Calculated properties

We ran r2SCAN+rVV10 on the etch step (*O)SiF3 + HF(g) + NH3(g) → *OH + NH3(g) + SiF4(g) (HF breaking the last Si-O back bond, with NH3 as the proton's relay; once the site has reacted with 2 HF) on a-SiO2 with a free-OH surface coverage of 1.4 groups/nm² (reacting Si initially has nearest neighbors F at 1.56, 1.57 and 1.58 Å and O at 1.59 Å and loses its bond to the one at 1.59 Å, 1.45 nm² cell) (remark: this method missed its lab check on barriers; a barrierless path may exist; a higher saddle may lie on the way; one patch of a glass that a learned potential made; one site of one small amorphous model; the product is barely a minimum; the saddle covers only a later part of the step; the saddle covers only part of the step; the surface is metastable, as it has a lower form) and found that its reverse barrier height measured from the adsorbed product state is 0.01 eV.